First-principles data

| Compound | Space group | System | Functional | Remark | Result |
|---|---|---|---|---|---|
| H interstitial in a stack of amorphous SiO$_{2}$ between two TaN(001) electrodes with 4.0 more O per nm² | - | 8.2 Å from the electrode's outer plane at interface 1, in the amorphous SiO2, 8.0×10¹³ per cm² | r2SCAN | one site in one model | ΔN$_{Bader}$ of the electrode due to the defect (positive for electrons gained) -0.62; atoms-in-molecules (AIM) net charge on the hydrogen atom -0.70 e; H–Si bond length, the shortest bond of the H atom 1.47 angstrom |
| rutile titanium(IV) oxide | P4$_{2}$/mnm | vacant titanium site ($\mathrm{Va_{Ti}}$), charge 0, spin 1, about C1 symmetry, nucleus: O with 1 O at 1.21 Å and 2 Ti at 2.41 to 2.61 Å, 1.21 Å from the atom with the most spin | HSE06 | the state is in doubt | isotropic hyperfine interaction with the oxygen-17 nucleus -36.1 MHz; ¹⁷O axial hyperfine parameter b with A∥ = a + 2b 39.0 MHz; ¹⁷O C$_{Q}$ -9.82 MHz; η$_{EFG}$ 0.11; net unpaired spin inside the atomic Voronoi polyhedron 0.835 electrons; atomic s spin population ρ$_{s}$ (PAW sphere) 0.013 electrons |
| cubic Al (aluminium) | Fm$\bar{3}$m | Ti_Al + N_i defect complex, 108-site supercell, 1.92 Å apart, sharing 3 host neighbours, N beside 3 Al | PBEsol on rescaled r²SCAN geometries | not checked against measurements; takes r2SCAN's k-mesh correction, which is too large for this functional; the interaction reaches far, so further shells and periodic images may matter | pair binding energy (positive when binding is favorable) -0.114 eV |
| Si (Fd-3m) doped with 0.463 at.% substitutional As (2.3×10²⁰ cm⁻³) | - | periodic array of neutral dopants, at the undoped r2SCAN lattice, no spin-orbit coupling | TASK on r²SCAN geometries | not checked against measurements | v$_{doped}$/v$_{undoped}$ (band velocity at the Fermi surface, supercell folding corrected) 0.95; Bloch spectral weight of the unfolded band at the Fermi level E$_{F}$ 95 %; arsenic admixture in the band at the Fermi energy 2.7 %; pre-doping band weight on the replaced atom at E$_{F}$ 0.5 % |